Calculations on tetragonal MnCo₂Sn in P4/mmm, #123 with HSEsol yield a mean density of states in a window of roughly ±0.4 eV centred on E_F of 0.403 states/eV per atom, a spin polarisation of the electronic states near the Fermi level of -30.07 % and a maximum spin magnetic moment on a single atom of 3.927 μB. Experimentally, MnCo2Sn (L2_1, Fm-3m) has an ordered moment of 3.6 μB (for Mn).